Computed values

barium platinum oxide (Ba3PtO4) in No. 139 | r2SCAN meta-GGA (remark: doubtful) | average electron effective mass: 0.52 mₑ
hafnium tungsten silicide (HfWSi) in No. 129 | r2SCAN meta-GGA | volume per atom: 16.8 Å3/atom
CoNiSn4 intermetallic in No. 123 | DFT-LDA | volume per atom: 18.9 Å3/atom
cesium rubidium sodium antimonide (Cs3RbNa2Sb2) in No. 156 | r2SCAN meta-GGA (remark: without LO-TO splitting) | maximum zone-center phonon frequency (no LO-TO splitting): 131 cm-1
Mg6SnAl intermetallic in No. 123 | HSE06 hybrid DFT | theoretical band gap: 0.00 eV
V3Pd2 intermetallic in No. 139 | PET-MAD-S 1.6 (machine-learned potential) (remark: without LO-TO splitting) | maximum zone-center phonon frequency (no LO-TO splitting): 329 cm-1
Sr2MgAlIn2 intermetallic in No. 8 | HSEsol+SOC | volume per atom: 28.1 Å3/atom
aluminium tetraoxycarbide (Al4CO4) in No. 36, uniaxial strain ε = +1.5% along [001] | HSE06 hybrid DFT (remark: without LO-TO splitting) | maximum zone-center phonon frequency (no LO-TO splitting): 915 cm-1